Simulation summary

Within r²SCAN, monoclinic La8Sb4AsS3 [C2/m, No. 12] is found to have an average distance from As to its 6 nearest neighbors of 3.134 Å and an average distance from Sb to its 6 nearest neighbors of 3.178 Å.
The (11-20) facet of trigonal Pd2Ni2AgIn5 [P3m1, No. 156] (8.8 Å film) was studied in MACE-MPA-0 (machine-learned potential), where its surface energy per unit area equals 0.78 J m-2.
The Pb_In defect in trigonal Ge2BiInTe5 [P3m1, No. 156] (1 in 4) was studied in r2SCAN+rVV10, where its a-axis length equals 4.243 Å, its cell parameter along the c axis equals 17.60 Å, its ⟨d_NN⟩ (dopant site, 6-fold coordination) equals 3.113 Å and its relative change in volume per atom equals 0.938 %.
Within LDA, the (100) facet of tetragonal CaPdPtGe2 [P4/nmm, No. 129] (4.3 Å film) (remark: doubtful: it includes the strain energy of another functional's geometry) is found to have a surface energy per unit area of 1.23 J m-2.
The C_i^{0} defect in cubic PdSbSe [P2_13, No. 198] (24-atom cell) was studied in GGA-PBEsol, where its near-Fermi-level density of states (DOS, window half-width ≈ 0.4 eV) equals 0.430 states/eV per atom.
Within r²SCAN, the P_O defect (site 2 of 2) in monoclinic Sr5CaO6 [C2/m, No. 12] (1 in 24) is found to have a total spin moment per cell of 1 μ_B.
Within r2SCAN+rVV10+SOC, the Pt_Ni defect in tetragonal NiAl [I4_1/amd, No. 141] (1 in 18) is found to have a near-Fermi-level density of states (DOS, window half-width ≈ 0.4 eV) of 0.261 states/eV per atom.
Within r2SCAN+SOC, the (010) facet of orthorhombic VHf3NbC5 [Imm2, No. 44] (9.0 Å film) is found to have a work function Φ of 3.78 eV.
Within BEEF-vdW, the V_P^{0} defect (next to 3 Al and 1 In) in monoclinic In2AlP3 [P2_1, No. 4] (24-atom cell) (remark: doubtful) is found to have a total spin moment per cell of 0.439 μ_B and a highest spin moment of any atom of 0.041 μ_B.
The Ru_Ta defect (3-fold site) in trigonal Ba5Ta4O15 [P-3m1, No. 164] (1 in 4) was studied in r²SCAN, where its total spin moment per cell equals 3 μ_B.
The Tl_In defect in tetragonal MgRh3In2 [P4/mmm, No. 123] (1 in 8) was studied in MACE-MPA-0 (machine-learned potential), where its substitution energy E_sub equals 1.15 eV.
Within GGA-PBEsol, the Ge_Sr^{0} defect in Sr2MnGe2O7 melilite (48-atom cell) is found to have a total spin moment per cell of 20 μ_B and a highest spin moment of any atom of 4.033 μ_B.